Simulation summary

| formula | space group | case | functional | ionisation energy [eV] | experiment |
|---|---|---|---|---|---|
| ilmenite-type ZnTiO3 | R-3 | (11-20) surface, 5.1 Å film | PBEsol | 6.87 | - |
| SrAgSF | P4/nmm | (100) surface, 6.1 Å thick film | rev-vdW-DF2 | 3.81 | - |
| AlSb | F-43m | (110) surface, 13.1 Å film | PBEsol+D3 | 4.83 | ionisation energy = 5.22 eV (single crystal, (110) face, 2e+17 carriers per cm³, 300 K, p-type, photoemission threshold) |
| PbSiGe2 | Pmn21 | (100) surface, 8.4 Å thick film | PBE | 4.60 | - |
| SiS2 | - | (110) film, about 14 Å thick, with Te for the outermost S | r2SCAN | 6.05 | - |
| rubidium manganese tribromide | P63/mmc | (10-10) surface, 6.6 Å thick film | PBE | 4.66 | - |
| ordered In0.4Ga0.6As | C2 | (100) surface, 13.8 Å thick film | PBEsol | 4.72 | - |
| stishovite (SiO2) | P42/mnm | (001) surface, 16.2 Å film | r2SCAN | 6.90 | SiO2 (amorphous): ionisation energy = 9.4 eV |
| 2H-SiC | P63mc | (11-20) surface, 9.3 Å film, hydrogen-capped | PBE | 5.08 | - |
| InGa2Se2S | - | ultrathin sheet | PBE+D3(BJ) | 5.82 | - |
| zinc-blende gallium mononitride | F-43m | (110) surface, 11.3 Å thick film | r2SCAN | 5.98 | GaN (P63mc): ionisation energy = 7.5 eV (p-type; sum of electron affinity and band gap) |
| orthorhombic InS | Pnnm | (001) surface, 7.9 Å film | r2SCAN+D4 | 5.74 | - |
| PbCdTe2 | R-3m | (10-10) surface, 7.8 Å thick film | r2SCAN | 5.14 | - |
| cesium strontium bromide | Pnma | (100) surface, 8.4 Å thick film | HSE06@PBE | 7.41 | - |
| Li3AgPCl | R3m | (11-20) surface, 3.5 Å thick film | PBEsol | 3.38 | - |
| B2NP | R3m | (11-20) surface, 7.3 Å film | PBE | 5.04 | - |